DFT results

At the r²SCAN+U level, GdFeO3-type BiMnO3 shows a c-axis hole effective mass of 1.2 m_0, an effective mass of holes in the a direction of 1.8 m_0 and a hole eff. mass (b direction) of 2.7 m_0. According to r²SCAN+rVV10, K3Bi3ZrS8 [R-3m] has a basal-plane hole effective mass of 0.68 m_0 and a c-axis hole effective mass of 9.8 m_0.